Calculated properties

With DFT (r2SCAN), we obtain for the (112̄0) face of CaCd₂P₂ [#164] (film thickness 6.4 Å) an electron affinity of 3.84 eV. With MACE-MPA-0 (machine-learned potential), we obtain for an antimony dopant on a sulfur site in CsLaS₂ [#166] (sublattice concentration 1/14) a substitution energy of 3.07 eV.